DFT results

formula & space group & system & theory & result \\
\hline
GaN2Y & #115 & lattice parameters set to ScGaN2 values & SevenNet-l3i5 (machine-learned potential) & lowest Γ-point phonon frequency excluding acoustic modes (imaginary reported as negative) 145.6 cm^-1 \\
AuLi2Sb & #216 & - & DFT-LDA & density of states within about 0.2 eV of the Fermi energy 0.086 states/eV per atom \\
CaO2 & #139 & - & GGA-PBEsol & εs 20.3 \\
AlGaB4N6 & Pm & -3% biaxial strain in the (001) plane, other dimensions held & CHGNet 0.3.0 (machine-learned potential) & strain energy per atom 25.70 meV per atom; ⟨σ∥⟩ (tension positive) -17.91 GPa \\